Computed values

Within r2SCAN+U, NaMnBO3 (space group C2/c) is found to have an energy above hull after full Na removal of 95 meV atom⁻¹.
O'3-sodium nickelate (space group C2/m, #12) (element: Na) was studied in DFT-r2SCAN, where its energy above hull after full Na removal equals 11 meV atom⁻¹.
sodium manganese oxide (NaMn4O8) (space group C2/m, #12) (element: Na) was studied in DFT-r2SCAN, where its energy above hull after full Na removal equals 133 meV atom⁻¹.
Within r2SCAN+U, Na2Mn2As2O7(AsO4) (space group P1) (element: Na) is found to have an energy above hull after full Na removal of 39 meV atom⁻¹.